Calculated properties

* Fe3CoB4 (space group Pm, monoclinic): DFT-r2SCAN spectral bandwidth of optical hyperbolicity 0.00 eV, CIELAB chroma 4, lightness in CIE L*a*b* colour space 78, CIELAB a* -2, b* value 4, smallest principal plasma frequency ħω_p 1.25 eV
* In3GaP4 (space group P-43m, cubic): DFT-HSE06 lattice thermal conductivity (LTC) along the highest-LTC direction, HSE06-BTE, 300 K 54.57 W m-1 K-1
* In2V2O7 (space group C2/m, monoclinic): r2SCAN+U+rVV10 atomic volume 13.2 Å3/atom
* La4ZrN4 (space group R-3m, rhombohedral): DFT-r2SCAN spectral bandwidth of optical hyperbolicity 0.00 eV, CIELAB chroma 27, lightness in CIE L*a*b* colour space 50, CIELAB a* 26, b* value -8, smallest principal plasma frequency ħω_p 3.23 eV
* ZnAlON (space group Pmc21, orthorhombic): a model fitted to full electron-phonon transport (PBEsol, on bands fitted to HSE06's) peak directionally averaged thermoelectric power factor for electrons, predicted by a model fit to full matrix elements 4.8 μW/(cm K²)
* Ta2Ni3Si (space group P63/mmc): DFT-r2SCAN elastic shear modulus 131 GPa, Young's modulus (Y) 333 GPa
* Lu2CoAl3 (space group P63/mmc, hexagonal): DFT-r2SCAN second-highest principal plasma energy divided by the highest 1, solar absorptance αs (flat surface) 43 %, visible light transmission (VLT) at 10 nm film thickness 21 %, localized surface plasmon resonance quality factor −ε1/ε2 at 633 nm 0.00, reflectivity R(λ = 633 nm) 53 %, difference in %R between polarizations (λ = 633 nm) 2 points
* PbTi(BO3)2 (space group R-3): DFT-r2SCAN mass density 5.42 g cm⁻³, energy relative to competing phases 12 meV atom⁻¹, E_coh 6.27 eV/atom